First-principles data

compound; space group; case; method; remark; result
Cu1 In3 Rh1 Y3 Zn1; P-62c; -; MS-B86bl; -; DOS within ~0.4 eV of EF 0.566 states/eV per atom
Bi1 La2 Te1; Cmme; -0.75% biaxial strain in the (001) plane; optB88-vdW; -; DOS within ~0.4 eV of EF 0.557 states/eV per atom
Au1 Zn5; P21/m; -2.25% biaxial strain in the (010) plane, other dimensions held; DFT (LDA); -; DOS within ~0.4 eV of EF 0.247 states/eV per atom
Nb1 Sn2; Fddd; at 4 GPa; DFT-PBEsol; -; DOS within ~0.4 eV of EF 0.514 states/eV per atom
Al2 Au3 Ga1 Ta3 Zn3; P-1; -; BEEF-vdW; -; DOS within ~0.4 eV of EF 0.407 states/eV per atom
Co4 Ge4 V3 W1; Pm; -; DFT (LDA); -; DOS within ~0.4 eV of EF 0.890 states/eV per atom
Co8 Mn4 Ta3 V1; Pm-3m; +1.5% biaxial strain in the (111) plane; AM05; -; "DOS within ~0.4 eV of EF 0.855 states/eV per atom; DOS spin polarization near EF 12.12 %; largest on-site spin moment 3.296 μB"
Cu4 Hf1 Si8 Ti2 Zr1; I4mm; +4.5% shear strain between [110] and [001]; DFT-PBEsol; -; "DOS within ~0.4 eV of EF 0.402 states/eV per atom; strain energy 10.70 meV per atom; shear stress 5.388 GPa"
Mo8 Nb1 W2; C2/m; -2.4% biaxial strain in the (010) plane, other dimensions held; r2SCAN+SOC; -; DOS within ~0.4 eV of EF 0.493 states/eV per atom
Au2 Co1 Ge1 S4; Pmn21; spins ferromagnetic; DFT-PBEsol; -; "DOS within ~0.4 eV of EF 0.588 states/eV per atom; DOS spin polarization near EF -23.21 %; largest on-site spin moment 1.291 μB"
Se5 Ti3; C2/c; -; DFT-PBEsol; doubtful: the average over energy may be far from the value at the Fermi level itself, and can even change the other way; DOS within ~0.4 eV of EF 0.634 states/eV per atom
Ti7In4; R-3m; -0.5% uniaxial strain along [0001]; DFT-PBEsol; -; "DOS within ~0.4 eV of EF 1.353 states/eV per atom; strain energy 0.320 meV per atom; uniaxial stress (tension positive) -1.031 GPa"
Hf2ZrPd4Ge2Si2; Immm; -; DFT-HSE06; -; DOS within ~0.4 eV of EF 0.222 states/eV per atom
ScCu2O4; I41/a; on the lattice of GdCu2O4; DFT-r2SCAN; -; "DOS within ~0.4 eV of EF 0.256 states/eV per atom; DOS spin polarization near EF 88.43 %; largest on-site spin moment 0.345 μB"
Mg2MoS5; Cmcm; at 15 GPa; DFT-r2SCAN; -; DOS within ~0.4 eV of EF 0.348 states/eV per atom
Co7 Fe2 Pt3; Cm; on the lattice of Fe2Co7Ni3; DFT-HSE06; -; "DOS within ~0.4 eV of EF 0.352 states/eV per atom; DOS spin polarization near EF -41.75 %; largest on-site spin moment 3.175 μB"
NbMoS4; P-3m1; on the lattice of NbMoSe4; r2SCAN+rVV10; -; DOS within ~0.4 eV of EF 0.384 states/eV per atom
Mo1 Nb2 S8 Ta1; P-6m2; -; MS1; -; DOS within ~0.4 eV of EF 0.509 states/eV per atom
Al4 As3 In2 N3; P3m1; +3% shear strain between [0001] and [1-100]; DFT-PBEsol; -; "DOS within ~0.4 eV of EF 0.120 states/eV per atom; strain energy 1.282 meV per atom; shear stress 0.843 GPa"
NiPtSi4; P21212; -; SCAN; -; DOS within ~0.4 eV of EF 0.333 states/eV per atom
N2 Ni3 Y3 Zn2; R-3m; -; DFT-HSE06; -; DOS within ~0.4 eV of EF 0.286 states/eV per atom
Mo2 S12 Y5; C2/m; -; BEEF-vdW; -; DOS within ~0.4 eV of EF 0.335 states/eV per atom
As2 Hg1 Sn1; Cm; -; DFT-PBEsol; doubtful; DOS within ~0.4 eV of EF 0.215 states/eV per atom
Pt3O8; R-3; +2% biaxial strain in the (0001) plane, other dimensions held; TM; -; "DOS within ~0.4 eV of EF 0.672 states/eV per atom; strain energy 7.554 meV per atom; mean in-plane stress (negative in compression) 5.904 GPa"
Hf4 Nb1 S8 Te2; P3m1; +1% uniaxial strain along [11-20]; rVV10; -; "DOS within ~0.4 eV of EF 0.321 states/eV per atom; strain energy 0.817 meV per atom; uniaxial stress (tension positive) 1.052 GPa"
Te4 V3; R-3; -; DFT-r2SCAN; -; DOS within ~0.4 eV of EF 0.851 states/eV per atom
Hf3 N6 Ta2 V1; P3m1; -; AM05; doubtful; DOS within ~0.4 eV of EF 0.350 states/eV per atom
SrMnNiGe2; C2; -; r2SCAN+rVV10; -; "DOS within ~0.4 eV of EF 0.528 states/eV per atom; DOS spin polarization near EF -4.96 %; largest on-site spin moment 3.930 μB; ΔE vs. I-4m2 order 22.38 meV per atom"
Hg3 Se4 Sn3 Te2; C2/m; on the lattice of Pb3Sn3Se4Te2; DFT-PBEsol; -; DOS within ~0.4 eV of EF 0.338 states/eV per atom
Ni7 W6; R-3m; +1.5% biaxial strain in the (0001) plane; DFT-PBEsol; -; "DOS within ~0.4 eV of EF 1.105 states/eV per atom; strain energy 9.777 meV per atom; mean in-plane stress (negative in compression) 8.112 GPa"
Al1 Cu10 In1; P-62m; -; vdW-DF-cx; -; DOS within ~0.4 eV of EF 0.280 states/eV per atom
Cd6 S3 Se4 Sn1; Cm; +1% biaxial strain in the (001) plane; BLYP; -; DOS within ~0.4 eV of EF 0.077 states/eV per atom